| compound | symmetry | case | method | remark | result |
|---|---|---|---|---|---|
| hafnium zirconium oxide HfZrO$_4$ | Pc | complex of the O self-interstitial and W on the Hf site, polar orthorhombic phase, Hf and Zr in alternate (001) planes, charge -2, spin 1, about C1 symmetry, nucleus: Hf with 8 O at 2.07 to 2.35 Å, 3.5 Å from the atom with the most spin | PBEsol on HSE06 geometries | - | local spin population from Voronoi analysis 0.013 electrons |
| Ca/W co-doped tetragonal Hf$_{0.5}$Zr$_{0.5}$O$_2$ (P42/nmc) with 3.12% Ca and 3.12% W on the cation sites | - | fully relaxed, single Hf$_{15}$Zr$_{15}$CaWO$_{64}$ SQS | r2SCAN+rVV10 | not checked against measurements | calculated energy gap (counting any defect levels) 3.25 eV |
| MoOCl$_4$(g) + 4 Al(CH$_3$)$_3$(g) → Mo(s) + 4 Al(CH$_3$)$_2$Cl(g) + CO(g) + 3 CH$_4$(g) | - | - | CCSD(T) with measured sublimation enthalpies | - | reaction enthalpy at 298 K -5.96 eV |
| Ge(110) with a full layer of H, one on each top Ge atom | - | etch step (*Ge)(*GeH)2GeH + F(g) → (*Ge)(*GeH)2Ge• + HF(g) (F• taking H), 1.36 nm² surface cell | r2SCAN+rVV10 | this method missed its lab check on barriers; a lower path may exist; no saddle was found; semilocal DFT tends to lower or remove radicals' barriers | ΔE‡ relative to the initial state 0.00 eV; effective barrier including desorption, defined as the largest rise from any state to a later state 0.21 eV |